VCo2 (P-3m1) / LAK / net magnetization 0.97 μB/atom
ZrRuP (Pnma, No. 62), under uniaxial strain of -1% in the [001] direction / DFT-r2SCAN / electronic density of states near the Fermi level (within about 0.4 eV) 0.503 states/eV per atom / strain energy per atom 1.333 meV atom⁻¹ / σ_uniaxial (tensile > 0) -2.925 GPa
MgZrN2 (R-3m), on the lattice of CdZrN2 / DFT-PBE / mean nearest-neighbor separation 2.327 Å / avg. NN distance at the Mg site (6 neighbors) 2.433 Å
LiLaMgP2 (Pmmm, No. 47) / WC / calculated band gap Eg 0.00 eV
TiSi3C4 (P3m1, No. 156) / MACE-MPA-0 (machine-learned potential) / C44 57.57 GPa / ν (Hill average) 0.295 / longitudinal sound velocity vl (polycrystalline) 9.944 km/s / transverse wave speed cT in a polycrystalline solid 5.357 km/s / Debye temperature derived from elastic moduli 794.4 K
CdSnO2 (P4mm, No. 99), at p = 1 GPa / r²SCAN+D3(BJ) / lowest zone-centre optic mode frequency (negative when imaginary) 115.3 1/cm
Mn2SeTe (P-4m2), on the lattice of Cd2SeTe / DFT-PBEsol / lowest zone-centre optic mode frequency (negative when imaginary) 69.59 1/cm
cubic PbZrO3 (Pm-3m) / DFT-PBEsol / modulus of rigidity (Hill average) 82.33 GPa / polycrystalline Young's modulus (Hill) 212.6 GPa / C11 326.1 GPa / C12 91.57 GPa / C44 64.78 GPa [measured: C11 180 GPa (cubic perovskite, single crystal, paraelectric phase, just above Tc, slightly clamped, Brillouin light scattering), C44 71.3 GPa (cubic perovskite, single crystal, paraelectric phase, about 151 K above the antiferroelectric transition, Brillouin light scattering)]
InGa3Se4 (P3m1) / SevenNet-l3i5+D3(BJ) (machine-learned potential) / ΔHf -0.52 eV atom⁻¹
GaAlN2 (P3m1, No. 156), P3m1 ordering, 50% unlike pairs / DFT-PBE / a-axis lattice constant 3.171 Å / c lattice constant 15.43 Å / density ρ 4.624 g cm⁻³ / mean nearest-neighbor separation 1.922 Å
HfCrC (Pnma) / DFT-r2SCAN (remark: doubtful: it includes the strain energy of another functional's geometry) / ΔHf -0.25 eV atom⁻¹
SiC (P-6m2, No. 187) / rev-vdW-DF2 / calculated band gap Eg 1.60 eV [measured: SiC (4H, P63mc): band gap 3.2 eV (indirect)]
K6TaNbO16 (C2, No. 5) / DFT-PBE / calculated band gap Eg 2.92 eV
Fe9PtPd2 (P4/mmm, No. 123) / EAM (force field) / modulus of rigidity (Hill average) 42.54 GPa / polycrystalline Young's modulus (Hill) 116.3 GPa / C11 171.5 GPa / C12 131.4 GPa / C13 136.7 GPa / C33 159.1 GPa
CrPtTe4 (P2/m), at 8 GPa / DFT-r2SCAN / electronic density of states near the Fermi level (within about 0.2 eV) 0.297 states/eV per atom / DOS spin polarization near EF 2.33 % / largest local magnetic moment (spin contribution) 2.972 μB
HfNbTi2O8 (Pm, No. 6) / MACE-MPA-0 (machine-learned potential) / volume 11.7 A^3/atom
PbSnO2, two-dimensional crystal, uniaxial ΔL/L0 = +1% along the in-plane direction orthogonal to a shortest lattice vector / DFT-HSE06 / EA 1.91 eV
NaLaHf2O6 (P4/mmm, No. 123) / DFT-PBE / volume 14.0 A^3/atom
In2GaAlSe6 (P-6m2) / DFT-PBE / ΔHf -0.47 eV atom⁻¹
Mg3Cd5O8 (P3m1) / DFT (LDA) (remark: doubtful: the gap is so narrow that the bands may be crossed or inverted) / calculated minimum direct band gap 0.122 eV
MgPbSSe (R3m, No. 160), under biaxial strain of -0.8% in the (11-20) plane / DFT-PBE / orientationally averaged effective hole mass (harmonic average) 0.293 m_e / strain energy per atom 1.012 meV atom⁻¹ / mean biaxial stress (tension positive) -0.828 GPa
Ru2Ni2Cu (C2/m, No. 12), under biaxial strain of -2.4% in the (100) plane / MACE-MPA-0 (machine-learned potential) / volume 12.2 A^3/atom
InAlN2 (P3m1, No. 156), at p = 10 GPa / TASK / calculated band gap Eg 2.05 eV [measured: Al0.5In0.5N (alloy, wurtzite, P63mc): optical gap 2.56 eV (film, sputtered on sapphire, degenerate n-type 10^20-10^21 cm-3, Burstein-Moss shifted)]
Ti4MoAl3 (Cm), -3% biaxial strain in the (100) plane / DFT-PBEsol / strain energy per atom 18.74 meV atom⁻¹ / mean biaxial stress (tension positive) -4.493 GPa